r2SCAN meta-GGA gives LaCoInGaBi [Pmmm] (superlattice with a 1 + 1 repeat) an average distance between Ga and its 2 nearest neighbours of 2.322 Å.